Q: What does r2SCAN+SOC give for a magnesium-for-scandium substitution in Sc$_{2}$Pd$_{4}$ZnIn (R-3m) (1 of 8 replaced) (remark: doubtful: it includes the strain energy of another functional's geometry)?
A: The substitution energy is 0.8 eV.

Task: estimate the r2SCAN+D3(BJ) result for the (100) surface of RbLiZnO2 (I-4m2) (7.0 Å film).
Answer: specific surface energy 1.0 J m-2

Q: What does r²SCAN give for a neutral Ag interstitial in SrAg2BiF8 (P-1) (36-atom cell)?
A: The maximum host-atom displacement is 0.207 Å.

Q: What does r2SCAN+D3(BJ) give for TiS2I2 (C2/m)?
A: The computed band gap is 0.9 eV.

Q: What does HSE06 give for the (110) surface of La2AsTe (P4/mmm) (9.4 Å film) (remark: doubtful: it includes the strain energy of another functional's geometry)?
A: The specific surface energy is 0.5 J m-2.

Q: What does r2SCAN+rVV10 give for the Zr$_{2}$Co$_{3}$Si$_{4}$ (110) surface (Cmce) (7.2 Å thin film) (remark: doubtful: it includes the strain energy of another functional's geometry)?
A: The specific surface energy is 2.6 J m-2.

Task: estimate the r2SCAN+rVV10 result for Ti3Ta3Ge4 (Amm2) (remark: doubtful: it includes the strain energy of another functional's geometry).
Answer: E$_{f}$ -0.6 eV atom⁻¹

Q: What does HSE06 give for the (100) surface of SnGeO4 (Pmmm) (7.6 Å film)?
A: The computed lowest direct band-gap energy E$_{dir}$ is 2.105 eV.

Task: estimate the GGA-PBEsol result for the (11-20) surface of NiPtO3 (R-3) (7.7 Å film) (remark: not the ground state).
Answer: largest atomic spin magnetic moment 1.283 μ_B

Q: What does GGA-PBEsol give for the (0001) surface of PdAu2Zn2 (R-3m) (9.5 Å film) (remark: doubtful)?
A: The electronic DOS in a window of about ±0.2 eV centered on the Fermi energy is 0.235 states/eV per atom.

Q: What does mBEEF give for Pb substituting for Al (next to 8 Al and 4 Ta) in Ta4Al5 (I4/mmm) (1 in 15)?
A: The electronic DOS in a window of about ±0.4 eV centered on the Fermi energy is 0.444 states/eV per atom.

Q: What does HSE06 give for Si$_{4}$C$_{3}$Ge (Pmn2$_{1}$)?
A: The electronic DOS in a window of about ±0.4 eV centered on the Fermi energy is 0.092 states/eV per atom.

Q: What does GGA-PBEsol give for Cd substituting for Mo in MoP2 (Cmc21) (1 in 12)?
A: The substitution energy is 4.4 eV.

Q: What does GGA-PBEsol give for BaZrNb$_{2}$O$_{8}$ (P-3m1)?
A: The E$_{f}$ is -2.9 eV atom⁻¹.

Q: What does r²SCAN give for the (11-20) surface of YCuSe2 (P3m1) (8.1 Å film)?
A: The ionisation energy is 4.8 eV.

Task: estimate the GGA-PBEsol result for Sr$_{2}$MgBi$_{2}$ (Cmc2$_{1}$).
Answer: Θ$_{D}$ (elastic) 171.5 K

Task: estimate the MS1 result for a neutral tellurium vacancy (next to 4 Mg) in Mg$_{2}$Cd$_{3}$Se$_{2}$Te$_{3}$ (Imm2) (vs. pure elements, 30 atoms/cell) (remark: doubtful: it includes the strain energy of another functional's geometry).
Answer: E$_{f}$ 3.6 eV

Task: estimate the r2SCAN+D3(BJ) result for an isolated sheet of HfPt$_{2}$S$_{3}$Se$_{3}$ (Cm) (3-layer stack).
Answer: m$_{h}$* (harmonic average over directions) 0.246 m₀

Q: What does GGA-PBEsol give for a bismuth-for-tellurium substitution (next to 3 Cd and 1 Mg) in Mg$_{2}$Cd$_{2}$STe$_{3}$ (P1) (1 of 12 replaced) (remark: doubtful)?
A: The net spin magnetization integrated over the cell is 0.498 μ_B and the largest atomic spin magnetic moment is 0.118 μ_B.

Task: estimate the r²SCAN result for Zn substituting for Al (site 2 of 2) in GaAl3N4 (P-4m2) (1 in 24).
Answer: substitution energy 4.8 eV

Q: What does SG4 give for the iron disilicide (101) surface (P4/mmm) (4.8 Å thin film) (remark: doubtful: it includes the strain energy of another functional's geometry)?
A: The specific surface energy is 1.7 J m-2.

Q: What does GGA-PBEsol give for Cs2PdTe2 (Pbam)?
A: The mean atomic volume is 37 Å³/atom.

Q: What does r²SCAN give for Ag replacing In (AgIn) in DyCu4In (F-43m) (1 in every 4 substituted) (remark: doubtful: the cells may be in different spin or electronic states, so their differences needn't come from the stated change)?
A: The electronic DOS in a window of about ±0.4 eV centered on the Fermi energy is 0.919 states/eV per atom, the spin polarisation near the Fermi level is -60.62 %, the net spin magnetization integrated over the cell is 19.3 μ_B and the largest atomic spin magnetic moment is 4.727 μ_B.

Q: What does HSE06 give for Mg$_{3}$CdZn$_{4}$S$_{8}$ (P3m1)?
A: The computed largest energy gap near the Fermi level is 2.891 eV and the computed energy of the lowest unoccupied state relative to the highest occupied state is 2.891 eV.